Task: estimate the DFT (r2SCAN) result for a near-interface Si dangling bond (two C and one O back-bonds) at SiO₂/3C-SiC(001) (0.8 Å into the 3C-SiC from interface 2, total charge 0, reaction: Si• + H2 → Si-H + H) (remark: one path at one site in one model; the same calculation in HSE06 missed its lab check).
Answer: ΔEIS vs. DB⁰ + H₂(g) -0.02 eV, transition-state energy relative to the isolated neutral dangling bond and gas-phase H₂ 1.24 eV, EFS relative to neutral DB + H₂(g) 1.20 eV and reaction energy ΔEr with non-interacting reactants and non-interacting products 1.28 eV

Task: estimate the RPBE result for a Si dangling bond (backed by three Si, a centre of the Pb family) near the interface of Si(110) topped by SiO₂ and then HfO₂ (0.8 Å into the Si from interface 4, the lower (110) face of Si against SiO2, total charge 0, reaction: Si• + H2 → Si-H + H) (remark: one path at one site in one model; the released atom ends up bonded, not free; the same calculation in HSE06 missed its lab check).
Answer: ΔEIS vs. DB⁰ + H₂(g) 0.53 eV, transition-state energy relative to the isolated neutral dangling bond and gas-phase H₂ 1.01 eV and EFS relative to neutral DB + H₂(g) 0.53 eV